Calculated properties

rev-vdW-DF2 predicts that tetragonal Ag3Al (I4/mmm, no. 139) (remark: doubtful: it includes the strain energy of another functional's geometry) has a formation energy of -0.05 eV atom⁻¹. r²SCAN gives hexagonal Nb4ZnSnC2 (P-6m2, no. 187) a formation energy of -0.47 eV atom⁻¹. GGA-PBEsol predicts that orthorhombic VTa2NbC4 (Cmmm, no. 65) has an atomic volume of 10.5 Å^3/atom. LDA predicts that Tl2Ga2Se3Te (R3m) (+2.4% biaxial strain in the (0001) plane) has a lowest optical phonon frequency at Γ (imaginary shown as negative) of 19.46 cm-1. GGA-PBEsol predicts that Ca2Mg3Ga (R-3m) has a DOS within ~0.4 eV of E_F of 0.621 states/eV per atom. r²SCAN gives Rb3NbSeTe3 (R3m) (+2.4% biaxial strain in the (0001) plane) a theoretical E_gap of 1.54 eV. r²SCAN predicts that Ta4FeCo (I422) (+1.5% shear strain between [110] and [001]) has a DOS within ~0.2 eV of E_F of 0.943 states/eV per atom, a total energy per atom referenced to zero strain of 0.708 meV/atom and a τ_shear of 0.999 GPa. HISS predicts that Mg2BeHg3Se3Te3 (Cm) has a theoretical E_gap of 1.30 eV.